Calculated properties

rev-vdW-DF2 run on atomic O adsorbate/W(110) system finished: shortest bond from adsorbate O to surface W = 2.05 Å